Computed values

Ni2SrSiGe (I4mm, No. 107) | MACE-MPA-0 (machine-learned potential) | bulk modulus: 62 GPa
FeCs2F5 (P4/mmm, No. 123) | PET-OMat-S (machine-learned potential) | bulk modulus: 21 GPa
AlMoNbC (P-3m1, No. 164) | PET-OMAD-S (machine-learned potential) | bulk modulus: 171 GPa
GaIr2W (P4/mmm, No. 123) | r2SCAN meta-GGA | bulk modulus: 291 GPa
Ti5Cu4Al (P4/mmm) | DFT (PBEsol) | bulk modulus: 134 GPa
As2SSe2 (R-3m, No. 166) | rev-vdW-DF2 | bulk modulus: 42 GPa
IrMn2O4 (P2/m, No. 10) | r2SCAN meta-GGA | bulk modulus: 148 GPa
UAsSe (I4/mmm) | r2SCAN meta-GGA | bulk modulus: 84 GPa [experiment: UAsSe (P4/nmm): bulk modulus 99 GPa]
I-Cu2WS4 (I-42m) | r²SCAN+rVV10 | bulk modulus: 32 GPa
AlBa2GeP (P2_1/m, No. 11) | DFT (PBEsol) | bulk modulus: 27 GPa
Ca2Zn4AlSi3 (C222) | DFT (PBEsol) | bulk modulus: 73 GPa
ordered Mg0.5Zn0.5LaSn (Immm, No. 71) | DFT (PBEsol) | bulk modulus: 58 GPa
MgCu2-type Ni2Sc | DFT (PBEsol) | bulk modulus: 159 GPa
In3P2As (I-4m2, No. 119) | MACE-MPA-0 (machine-learned potential) | bulk modulus: 64 GPa
Hf4FeIr3 (I4/mmm) | DFT (PBEsol) (remark: doubtful: the result may have an error that comes from the set-up or the analysis) | bulk modulus: 185 GPa
Li3La3Sb4 (I-43d, No. 220) | PET-OMat-S (machine-learned potential) | bulk modulus: 47 GPa